DFT results

AlCl3 on 1 ML H-capped Ge(111) (one H atop each top Ge), molecular adsorbate, areal density 0.80 nm⁻² by r2SCAN+rVV10 => shortest bond from adsorbate Al to surface H 1.79 Å, largest change in Al-Cl bond length on adsorption 0.032 Å